Calculated properties

Task: estimate the HSE06 hybrid DFT result for Ca replacing Al paired with Ca replacing Al in AlN (charge 0, spin 1, about C1 symmetry, nucleus: Ca with 4 N at 2.18 to 2.25 Å, part of the defect, 2.21 Å from the atom with the most spin) (remark: the isotropic part lacks core polarization).
Answer: ⁴³Ca hyperfine tensor eigenvalue of smallest absolute value -4.52 MHz, ⁴³Ca principal hyperfine constant A2 (middle in magnitude) -4.58 MHz and largest-magnitude principal value of the ⁴³Ca hyperfine tensor -16.7 MHz

Q: What does HSE06 hybrid DFT give for Ca replacing Al paired with the Cu interstitial in α-Al₂O₃ (charge +2, spin 1, about C1 symmetry, nucleus: Ca with 6 O at 2.05 to 2.33 Å, part of the defect, 3.88 Å from the atom with the most spin) (remark: the isotropic part lacks core polarization)?
A: The ⁴³Ca hyperfine tensor eigenvalue of smallest absolute value is -0.02 MHz, the ⁴³Ca principal hyperfine constant A2 (middle in magnitude) is -0.05 MHz and the largest-magnitude principal value of the ⁴³Ca hyperfine tensor is -0.99 MHz.

Q: What does HSE06 hybrid DFT give for Al replacing Ga paired with Ca replacing Ga in β-Ga₂O₃ [C2/m] (charge +1, spin 1, on the Ga site with 6 O at a mean 2.00 Å and the Ga site with 6 O at a mean 2.00 Å, about C1 symmetry, nucleus: Ca with 6 O at 2.12 to 2.31 Å, part of the defect, 2.31 Å from the atom with the most spin) (remark: the isotropic part lacks core polarization)?
A: The ⁴³Ca hyperfine tensor eigenvalue of smallest absolute value is 2.16 MHz, the ⁴³Ca principal hyperfine constant A2 (middle in magnitude) is 2.74 MHz and the largest-magnitude principal value of the ⁴³Ca hyperfine tensor is 2.92 MHz.